Computed values

- SiO2 (amorphous, 4.1 surface F per nm²), reacted BCl3 (split into BCl2 (on O) and Cl (on Si)), θ = 0.69 nm⁻²: r2SCAN on r2SCAN+rVV10 geometries (remark: one small patch, and a learned potential made the glass; the surface is metastable, as it has a lower form; other products may be lower) change in vacuum level on adsorption (after minus before) -0.06 eV
- bare α-Al2O3(0001), intact adsorbed XeF2, coverage 0.73 per nm²: r2SCAN on r2SCAN+rVV10 geometries (remark: at best metastable, as a reacted form is lower) change in vacuum level on adsorption (after minus before) -0.01 eV
- β-Si3N4 (0001) facet functionalized with NH2 at 6.0/nm² and NH at 6.0/nm², intact adsorbed AlEt3, θ = 0.67 nm⁻²: r2SCAN on r2SCAN+rVV10 geometries change in vacuum level on adsorption (after minus before) 1.04 eV
- bare Si(100), with buckled dimers (p(2×2)), intact adsorbed Sn(NMe2)4, coverage 0.85 per nm²: r2SCAN on r2SCAN+rVV10 geometries (remark: at best metastable, as a reacted form is lower) change in vacuum level on adsorption (after minus before) -1.14 eV